DFT results

Q: What does GLLB-SC give for Ga3P2N (space group Cmc21)?
A: The m_e* is 0.37 m_0.

Q: What does vdW-DF-cx give for BiIn2GaO6 (space group R3)?
A: The m_e* is 1.10 m_0.

Q: What does GGA-PBEsol give for orthorhombic ordered Cd0.5Zn0.5S0.5Se0.5 (space group Pmm2, orthorhombic) (at 0.5 GPa)?
A: The m_e* is 0.10 m_0.

Q: What does optB88-vdW give for Ga2TiO5 (space group C2/c) (+0.8% uniaxial strain along [010])?
A: The m_e* is 1.18 m_0.

Q: What does r²SCAN give for Pd3P2S8 (space group P-3m1) (-1% biaxial strain in the (0001) plane)?
A: The m_e* is 1.10 m_0.

Task: estimate the GGA-PBEsol result for orthorhombic WO2Cl2 (space group Pmc21, orthorhombic) (remark: doubtful).
Answer: m_e* 0.64 m_0

Task: estimate the GGA-PBE result for monoclinic ScGa3O6 (space group Cm, monoclinic) (-3.6% biaxial strain in the (001) plane).
Answer: m_e* 0.31 m_0

Task: estimate the GGA-PBEsol result for α-Si3N4 (space group P31c, trigonal) (+5.4% shear strain between [0001] and [1-100]).
Answer: m_e* 0.66 m_0
In the lab, Si3N4 (amorphous) shows an electron mass of 0.5 m_e (film, approximate value).